{"formula": "Au6Pd2Ta(001)", "sg": "C2/m", "case": "d_slab = 12.2 Å", "xc": "r2SCAN meta-GGA", "remark": "doubtful", "density of states within about 0.2 eV of the Fermi level [states/eV per atom]": 0.595}
{"formula": "W4Ta5", "sg": "I4/mmm", "xc": "HISS", "density of states within about 0.2 eV of the Fermi level [states/eV per atom]": 0.652}
{"formula": "W3Ta4Ti4(100)", "sg": "C2/m", "case": "d_slab = 14.4 Å", "xc": "HSE06 hybrid DFT", "density of states within about 0.2 eV of the Fermi level [states/eV per atom]": 0.884}
{"formula": "Ti6O", "sg": "Cmmm", "case": "(010) surface, 12.2 Å film", "xc": "r2SCAN meta-GGA", "density of states within about 0.2 eV of the Fermi level [states/eV per atom]": 0.979}
{"formula": "HfPd2Sn", "case": "(110) film, about 9 Å thick, with Mg for the outermost Hf", "xc": "HSEsol", "density of states within about 0.2 eV of the Fermi level [states/eV per atom]": 0.408}
{"formula": "NaCl-type ScSe(110)", "case": "d_slab = 21.0 Å", "xc": "HISS", "density of states within about 0.2 eV of the Fermi level [states/eV per atom]": 0.477}
{"formula": "ZnCuBa2", "sg": "R3m", "xc": "r2SCAN meta-GGA", "density of states within about 0.2 eV of the Fermi level [states/eV per atom]": 0.863, "mean Fermi velocity [10⁵ m/s]": 3.757}
{"formula": "TiZr3N4(100)", "sg": "I4/mmm", "case": "d_slab = 4.5 Å", "xc": "HSE06 hybrid DFT", "remark": "doubtful", "density of states within about 0.2 eV of the Fermi level [states/eV per atom]": 0.404}
{"formula": "ZnIr3(100)", "sg": "I4/mmm", "case": "d_slab = 3.8 Å", "xc": "vdW-DF3-opt2", "density of states within about 0.2 eV of the Fermi level [states/eV per atom]": 0.923}
{"formula": "Zr3Au3Cu2", "sg": "P-62m", "case": "(10-10) surface, 17.8 Å film", "xc": "SOGGA", "density of states within about 0.2 eV of the Fermi level [states/eV per atom]": 0.982}
{"formula": "Al4Ni2CoIr", "sg": "I4mm", "xc": "BEEF-vdW", "density of states within about 0.2 eV of the Fermi level [states/eV per atom]": 0.538}
{"formula": "ZnPtBa(11-20)", "sg": "P-6m2", "case": "d_slab = 8.8 Å", "xc": "HSE06 hybrid DFT", "remark": "doubtful", "density of states within about 0.2 eV of the Fermi level [states/eV per atom]": 0.387}